* single Cu interstitial in low-density amorphous SiO₂, q = +2, average of the lowest-energy sites of the cells: r²SCAN (remark: this method missed its lab check; the glass is a bond-switching model) nearest-neighbor distance of Cu 1.93 Å
* copper interstitial in amorphous MgSiO₃, q = +2, average of the lowest-energy sites of the cells: r²SCAN (remark: this method missed its lab check; a learned potential made the glass) nearest-neighbor distance of Cu 1.88 Å
* tantalum (Im3̄m), substitutional Cu (Ta site) at the 1/2⟨111⟩ dislocation of screw character, b = 1/2⟨111⟩, ξ ∥ ⟨111⟩, defect repeated periodically every 8.5 Å along the line: PBEsol d_NN(Cu) in the bulk 2.82 Å, Löwdin atomic charge on Cu (bulk) 0.68 e
* gallium arsenide (F4̄3m), Cu_i at the 30° Ga-core Shockley partial, Burgers vector 1/6⟨112⟩, line along ⟨110⟩, glide plane (111), core structure: glide set, with its core atoms paired along the line, one defect per 16.0 Å of line: r²SCAN shortest interatomic distance to Cu at the core in charge state +1 2.5 Å, net atomic charge of Cu at the dislocation core from Löwdin population analysis, charge state +1 0.73 e, lowest-energy site to core center distance (q = +1) 0.5 Å, Voronoi excess volume, before segregation, of its most favourable core site at charge +1 3.1 %
* an extra Cu atom in amorphous Al2SiO5, charge +1, mean over cells' lowest sites: r²SCAN (remark: this method missed its lab check; a learned potential made the glass) nearest-neighbor distance of Cu 1.86 Å
* copper interstitial in amorphous Y₂Si₂O₇, q = +2, average of the lowest-energy sites of the cells: r²SCAN (remark: this method missed its lab check; a learned potential made the glass) nearest-neighbor distance of Cu 1.89 Å
* ruthenium aluminide (Pm3̄m), copper on an aluminum site at an antiphase domain boundary lying on (110), fault vector 1/2[11̄1], slid laterally off the ideal configuration: r²SCAN distance between copper and its closest atom, for Cu on the site nearest the fault plane 2.581 Å, distance between Cu and its closest neighboring atom, far from the fault 2.561 Å, relaxation volume far from the fault -1.2 Å^3
* copper interstitial in amorphous Ga₂O₃, q = +2, average of the lowest-energy sites of the cells: r²SCAN (remark: this method missed its lab check; a learned potential made the glass) nearest-neighbor distance of Cu 1.85 Å
* copper interstitial in amorphous ZnSnO₃, q = +2, average of the lowest-energy sites of the cells: r²SCAN (remark: this method missed its lab check; a learned potential made the glass) nearest-neighbor distance of Cu 1.88 Å